Ru2Nb2CN in Imma; r²SCAN+SOC; electronic DOS in a window of about ±0.4 eV centered on the Fermi energy: 0.608 states/eV per atom
Ti6Ta2Si5Ge3 in Pm; OFR2; electronic DOS in a window of about ±0.4 eV centered on the Fermi energy: 0.574 states/eV per atom
SrCaPdGa in C2, Ge substituting for Ga, 1 in 7; PET-MAD-S 1.6 (machine-learned potential); energy of substitution: -0.33 eV
Zr3S3Se2Te in P3m1, Ta-for-Zr substitution (Ta_{Zr}) (next to 6 S), substituted fraction x = 1/12; PET-MAD-S 1.6 (machine-learned potential) (remark: doubtful: it includes the strain energy of another functional's geometry); energy of substitution: 2.36 eV
V7ScTa4 in Cmm2, dopants close together; SCAN+rVV10 (remark: doubtful: the average over energy may be far from the value at the Fermi level itself, and can even change the other way); electronic DOS in a window of about ±0.4 eV centered on the Fermi energy: 1.286 states/eV per atom
sodium scandium diphosphate (NaScP2O7) in C2; HSE06+BSE; binding energy E_bind of the lowest momentum-direct exciton: 1.535 eV; lowest optically allowed excitonic transition energy: 5.554 eV; index of refraction n at a wavelength of 589 nm accounting for electron-hole attraction: 1.759
NbTiO4(110) in I4_1md, film thickness 4.7 Å; PBEsol+DMFT; maximum dynamically screened moment of a d shell in the paramagnetic state: 0.431 μ_B; largest instantaneous d-electron local moment: 1.477 μ_B; quasiparticle mass enhancement: 1.623
AlCuNiCo in F-43m, Sn-for-Al substitution (Sn_{Al}), substituted fraction x = 1/8; DFT (PBEsol); energy of substitution: 0.90 eV
Al3RuTi2 in P6_3/mmc; vdW-DF3-opt2; theoretical VBM–CBM gap: 0.00 eV
Ca6SeTe5(010) in C2/m, film thickness 6.6 Å; hybrid DFT (HSE06); γ_surf: 0.67 J m-2
AlPSiS in P3m1, atomically thin sheet, 3-layer; PBEsol+D3(BJ) (remark: doubtful); electron affinity χ: 5.84 eV
Co5Pt2 in C2/m; N12 (remark: doubtful: it includes the strain energy of another functional's geometry); formation energy from the elements: -0.05 eV/atom
TiScGe4, (010)-oriented film, thickness ≈ 9 Å, indices referred to the ordered cell, Y substituted for the outermost Sc; DFT (PBEsol); work function φ: 4.16 eV
BiSc2SbTe6 in Cm, neutral Sc monovacancy (V_{Sc}) (site 1 of 2), periodic cell with 30 atoms; HSE06+D3(BJ) (remark: doubtful: the moment doesn't fit the electron count, so bands are partly filled on this k-mesh); theoretical largest spacing between adjacent energy levels near the Fermi level: 0.562 eV; theoretical HOMO-LUMO energy gap ΔEHL: 0.000 eV; net spin magnetization integrated over the cell: 2.5 μ_B; highest spin moment of any atom: 0.491 μ_B
Bi3Y6TeSe2(010) in C2/m, film thickness 19.2 Å; hybrid DFT (HSE06) (remark: doubtful: it includes the strain energy of another functional's geometry); γ_surf: 0.94 J m-2
Ga6Ni4Ba in P-6m2, neutral Ga monovacancy (V_{Ga}) (11-fold site), periodic cell with 33 atoms; TASK; electronic DOS in a window of about ±0.4 eV centered on the Fermi energy: 0.429 states/eV per atom